Calculated properties

r2SCAN predicts that SrAgAuSnS4 [C2] has an incompressibility of 33 GPa.
HSE06 gives a neutral Zn vacancy in Cu2ZnI4 [P-42m] (28-atom cell, from the pure elements) (remark: doubtful: it includes the strain energy of another functional's geometry) a formation enthalpy of 3.25 eV.
PBEsol gives a (11$\bar{2}$0) surface slab of barium fluorotitanate (thickness t ≈ 7 Å) a calculated band gap E$_{g}$ of 4.85 eV.
r²SCAN+SOC predicts that ordered Cu$_{2}$Al$_{0.5}$In$_{0.5}$S$_{3}$ [Cm, No. 8] (remark: doubtful: it includes the strain energy of another functional's geometry) has a heat of formation of -0.65 eV per atom.